Calculations on SnSi₃C₂Ge₂ (space group #35) with DFT (LDA) (remark: doubtful: it includes the strain energy of another functional's geometry) yield a formation energy of 0.36 eV per atom.
Calculations on In₅Zn (space group #155) with MACE-MPA-0 (machine-learned potential) yield a formation energy of 0.06 eV per atom.
With PET-OMAD-S (machine-learned potential), we obtain for Cd3B2Sn3C2 (space group P-6m2) a formation energy of 0.93 eV per atom.
With MACE-MPA-0 (machine-learned potential), we obtain for Ta6WSi7 (space group C2/m) a formation energy of -0.10 eV per atom.